{"compound": "Mn₃NPt antiperovskite", "method": "DFT-PBEsol", "current-weighted carrier mean free path ℓ (300 K) [nm]": 1.4, "magnitude of the current spin polarization [%]": 0.0}
{"compound": "EuIr2", "space_group": "Fd-3m", "method": "DFT-PBEsol", "current-weighted carrier mean free path ℓ (300 K) [nm]": 2.9, "transport spin polarization P (majority minus minority) [%]": -24}
{"compound": "Ni3Sn-type InSc₃", "method": "DFT-PBEsol", "current-weighted carrier mean free path ℓ (300 K) [nm]": 5.7, "transport spin polarization P (majority minus minority) [%]": -43}
{"compound": "EuIrSn₂", "space_group": "Cmcm, No. 63", "method": "DFT-PBEsol", "current-weighted carrier mean free path ℓ (300 K) [nm]": 8.2, "magnitude of the current spin polarization [%]": 0.0}
{"compound": "Al₈Fe₄Lu", "space_group": "I4/mmm, No. 139", "method": "DFT-PBEsol", "current-weighted carrier mean free path ℓ (300 K) [nm]": 10, "transport spin polarization P (majority minus minority) [%]": 40}
{"compound": "Ni₃Pt", "space_group": "I4/mmm, No. 139", "method": "DFT-PBEsol", "current-weighted carrier mean free path ℓ (300 K) [nm]": 39, "transport spin polarization P (majority minus minority) [%]": 69}
{"compound": "LaMn₂Si₂", "space_group": "I4/mmm, No. 139", "method": "DFT-PBEsol", "current-weighted carrier mean free path ℓ (300 K) [nm]": 0.81, "magnitude of the current spin polarization [%]": 0.0}
{"compound": "MnPt", "space_group": "P4/mmm", "method": "DFT-PBEsol", "current-weighted carrier mean free path ℓ (300 K) [nm]": 49, "magnitude of the current spin polarization [%]": 0.0}
{"compound": "Cr2VTe4", "space_group": "C2/m", "method": "DFT-PBEsol", "current-weighted carrier mean free path ℓ (300 K) [nm]": 2.7, "transport spin polarization P (majority minus minority) [%]": 5}